{"formula": "the second transition state in the aqueous cleavage of the Hf-O bond of HfF3-OSi(OH)3 (a cluster model of a silicate of Hf) by HCl", "case": "3 further explicit waters, etchant at 1 mol/L, its parts already together, a path on which the metal first binds the new group; at this point: H transfer", "xc": "ωB97M-V/SMD//B3LYP-D4", "WBI(Hf–O_leaving)": 0.46, "intrinsic atomic orbital (IAO) charge on the Hf center [e]": 1.77, "IAO charge on the leaving O [e]": -0.94}
{"formula": "second transition state in the aqueous cleavage of the Hf-O bond of Hf(OH)3-OZr(OH)3 (a cluster model of doped or mixed HfO2) by F⁻", "case": "3 further explicit waters, etchant at 1 mol/L, a path on which the metal first binds the new group; at this point: Hf-O breaks", "xc": "ωB97M-V/SMD//B3LYP-D4", "WBI(Hf–O_leaving)": 0.07, "intrinsic atomic orbital (IAO) charge on the Hf center [e]": 1.80, "IAO charge on the leaving O [e]": -0.90}